Calculated properties

Crystal, Space group, System, Functional, Bader charge of the Li atom (defect charge -2) [e]
GaAl7N8, Cm, "Li on Ga's site, an ordered alloy", DFT (r2SCAN), 0.87